| formula | case | method | remark | N 1s XPS binding energy referred to the vacuum level of the surface before adsorption and calibrated to a single measured peak [eV] |
|---|---|---|---|---|
| clean Si(100)-p(2×2) surface with asymmetric dimers | N atom (bonded to 2 C and Ti; one of 2 alike) of intact adsorbed Ti(NMe2)4, surface concentration Γ = 0.85 nm⁻² | HSE06 ΔSCF on r2SCAN+rVV10 geometries | its lab check passed, but had no case like this; partly dissociated, with a bond stretched by over 18% | 403.16 |